{"formula": "InAlSeS2", "sg": "Cmc21", "xc": "HSE06+D3", "ΔEf [eV per atom]": -0.91}
{"formula": "Mg3Ni7As4", "sg": "C2/m", "case": "(112) surface, no spin", "xc": "r²SCAN", "work function Φ [eV]": 4.54}
{"formula": "LiBC4N4", "sg": "P-43m", "xc": "G₀W₀@r2SCAN, before the exciton", "theoretical fundamental gap from G0W0 without electron–hole interaction [eV]": 10.88}
{"formula": "Ag2CdSiSe4", "sg": "I-42m", "xc": "r2SCAN+rVV10", "atomic volume [Å3/atom]": 25.3}
{"formula": "TaFeGe", "sg": "Pnma", "xc": "r²SCAN", "mass per unit volume [g/cc]": 11.79, "energy relative to the most stable decomposition products [meV per atom]": -19, "E_coh [eV per atom]": 5.78, "DOS at the Fermi level [per eV per atom]": 0.44}
{"formula": "Cu7Be", "sg": "Fm-3m", "xc": "r²SCAN", "atomic volume [Å3/atom]": 11.1}
{"formula": "LaAc3", "sg": "P63/mmc", "xc": "r²SCAN", "theoretical Eg [eV]": 0.00}
{"formula": "Ti4GeSb2", "sg": "I4/mcm", "xc": "r²SCAN", "incompressibility [GPa]": 91}